Compound; Case; Functional; Remark; Result
the reaction PH* → H* + P* on Al-terminated Ni2Al3(10-11); -; optB88-vdW//rev-vdW-DF2; not checked against measurements; ΔE_rxn (species adsorbed separately) -1.14 eV
the reaction Rh(CH2CHCHCH2)(Cp)* + O* → Rh(Cp)* + CH2CHCH(CH2)O* on Rh(100); -; RPBE//rev-vdW-DF2; "this method puts whole depositions too far uphill; an adsorbate's ring lies on the surface, and has nearly left its metal"; ΔE_rxn (species adsorbed separately) -0.46 eV
SiH₃F* → SiH₃* + F* on Si-terminated HfSi(210) (b < c < a); -; RPBE//rev-vdW-DF2; not checked against measurements; ΔE_rxn (species adsorbed separately) -0.26 eV
CH₃OH* → CH₃* + OH* on Mo(110) precovered with 8.9 Cl atoms/nm²; 1.12 nm² cell; RPBE//rev-vdW-DF2; "not checked against measurements; the layer rearranges into a higher form than its reference, and a lower one may exist"; ΔE_rxn (species adsorbed separately) 0.84 eV
β-PbF₂(111) slab; ligand transfer F* + SiHCl(CH3)2 → Cl* + SiHF(CH3)2, which hands Cl to a top Pb atom (originally bonded to 7 F), 1.35 nm² cell; rev-vdW-DF2//r2SCAN+rVV10; "not checked against measurements; may include a rearrangement of the surface"; reaction energy with products still adsorbed, relative to the separated reactants -0.85 eV
dissociation SiH₂Cl₂* → SiH₂Cl* + Cl* on the mixed Ni/Si-terminated NiSi(111) surface precovered with 1.9 dmap per nm²; 1.54 nm² cell, dmap: 1-dimethylamino-2-propoxide; rev-vdW-DF2; "not checked against measurements; an adsorbed state may be short-lived; only a state on top of the layer, and a chemisorbed one may have been missed; the layer has a lower arrangement that the search missed"; ΔE_rxn (species adsorbed separately) -1.37 eV
β-Si3N4(10-10) with 4.5 NH2 and 4.5 NH per nm²; "etch step (*N)SiF3 + HCl(g) → *NH + SiClF3(g) (HCl breaking the last Si-N back bond; once the site has reacted with 2 HF; the site also has a dative bond to *NH2), 1.32 nm² cell"; HSE06-D3(BJ)//r2SCAN+rVV10; not checked against measurements; energy of reaction for infinitely separated reactants and products 0.22 eV
reaction Ir(hfac)(CO)2* + O* → Ir(CF3C(O)CC(CF3)O)(CO)2* + OH* on Ir(100); hfac: hexafluoroacetylacetonate; r2SCAN+rVV10//rev-vdW-DF2; this method puts whole depositions too far uphill; ΔE_rxn (species adsorbed separately) -0.56 eV
amorphous SiO₂ with a surface OH density of 4.1 nm⁻²; "reaction O-H* + O-Pd(acac)* → (O)2Pd* + Hacac (later ligand exchange; following O-H* + Pd(acac)2 → O-Pd(acac)* + Hacac; the grafted Pd is bonded to one O and one OH of the surface), 1.45 nm² cell"; HSE06-D3(BJ)//r2SCAN+rVV10; "not checked against measurements; one patch of a glass that a learned potential made; the initial surface has a lower form"; reaction energy to separated products at the most favourable site found 2.73 eV
reaction Ni(acac)* + H* → Ni* + Hacac* on Al-terminated NiAl(100); Hacac: acetylacetone (enol), acac: acetylacetonate; r2SCAN+rVV10//rev-vdW-DF2; this method puts whole depositions too far uphill; ΔE_rxn (species adsorbed separately) 0.47 eV
adsorbed HI splitting into H* and I* on the Mo/Si-terminated (110) facet of tetragonal MoSi₂; -; RPBE//rev-vdW-DF2; not checked against measurements; ΔE_rxn (species adsorbed separately) -1.14 eV
amorphous SiO₂ with one OH group per six Si atoms (Si₃₆O₇₅H₆ model); reaction Si-OH + HBr → Si-Br + H2O of one molecule with one Si-OH bond, at one 1.61 Å bond picked as typical, with the attacked Si bonded to 4 O, and the leaving O to 1 H and 1 Si at an angle of 125° to the bond; PBE0-D3(BJ) on r2SCAN+rVV10 geometries; "the same calculation in r2SCAN+rVV10 missed its lab check on reaction energies; the glass is a bond-switching model"; ΔEr (free gas + empty glass → reacted glass + free gaseous byproduct, < 0 if favorable) 0.36 eV
reaction Al(N(CH3)2)2(iPr-amd)* → Al(N(CH3)2)2* + iPr-amd* on Al/Cu-terminated θ-CuAl2(101); iPr-amd: N,N'-diisopropylacetamidinate; r2SCAN+rVV10//rev-vdW-DF2; this method puts whole depositions too far uphill; ΔE_rxn (species adsorbed separately) 0.01 eV
Ga₂O₃ glass; reaction Ga-O + HCl → Ga-Cl + H-O of one molecule with one Ga-O bond, lowest found in a search over such bonds; r2SCAN+rVV10; "this method missed its lab check on reaction energies; a learned potential made the glass; the search is unsure in glasses with a metal; the attacked bond doesn't fully break"; reaction energy ΔE referenced to the isolated molecule and the bare glass, negative if favorable -1.69 eV
F-terminated Si(100)-(2×1) (one F per dimer atom); "etch step (*Ge)2(*GeF)SiF + F2(g) → (*Ge)(*GeF)SiF2 + *GeF (F2 breaking the Si-Ge back bond; Ge in place of three of the site's Si neighbours), 1.18 nm² cell"; HSE06-D3(BJ)//r2SCAN+rVV10; not checked against measurements; ΔE_rxn from isolated reactants to product -6.26 eV
WO₃ glass; reaction W-O + H2S → W-SH + H-O of one molecule with one W-O bond, at one 1.94 Å bond picked for a low transition state, with the attacked W bonded to 5 O, and the leaving O to 2 W at an angle of 105° to the bond; PBE0-D3(BJ) on r2SCAN+rVV10 geometries; "the same calculation in r2SCAN+rVV10 missed its lab check on reaction energies; a learned potential made the glass; other bonds change too; its cells are open ones, with large voids; the search is unsure in glasses with a metal; the attacked bond doesn't fully break; counted from a lower form of the glass"; reaction energy ΔE referenced to the isolated molecule and the bare glass, negative if favorable -0.79 eV